First-principles data

* thortveitite-type Mg2As2O7 (C2/m), +2% uniaxial strain along [010]: PBEsol0 calculated bandgap 5.99 eV
* ordered Hf1.5Ti0.5N (Amm2), +0.5% biaxial strain in the (001) plane: OFR2 calculated bandgap 0.00 eV